First-principles data

LaPb2TaO6 (space group R-3), R-3 order with 64% unlike pairs by DFT-PBE -> energy difference ΔE with respect to the R-3 arrangement having 73% dissimilar-atom pairs 29.14 meV atom⁻¹